a test of r²SCAN's magnetic order (no splitting calculated) predicts that RuCuLa2O6 in P2_1/c, #14 has a mean altermagnetic splitting in HSE06 of 0.000 eV. a study of an altermagnet's splitting in HSE06 (with r²SCAN+U's k-mesh correction) gives Mn2OF2 in Cc, #9 a mean altermagnetic splitting in HSE06 of 0.100 eV. a test of r²SCAN+rVV10's magnetic order (no splitting calculated) predicts that RbMnTaS4 in Ama2 has a mean altermagnetic splitting in HSE06 of 0.000 eV. a study of an altermagnet's splitting in HSE06 (with r²SCAN+U's k-mesh correction) predicts that orthorhombic CrVO4 in Cmcm has a mean altermagnetic splitting in HSE06 of 0.025 eV. a study of an altermagnet's splitting in HSE06 (with r²SCAN+U's k-mesh correction) gives FeMoO5P in C2/c, #15 (remark: from a coarse k-mesh) a mean altermagnetic splitting in HSE06 of 0.139 eV. a study of an altermagnet's splitting in HSE06 (with r²SCAN's k-mesh correction) gives CoBeO2 in I-42d, #122 (remark: from a coarse k-mesh) a mean altermagnetic splitting in HSE06 of 0.012 eV. a test of r²SCAN's magnetic order (no splitting calculated) predicts that Li2RuO4 in Pc has a mean altermagnetic splitting in HSE06 of 0.000 eV. a study of an altermagnet's splitting in HSE06 (with r²SCAN's k-mesh correction) gives RuLiO3 in R3c, #161 (remark: from a coarse k-mesh) a mean altermagnetic splitting in HSE06 of 0.083 eV.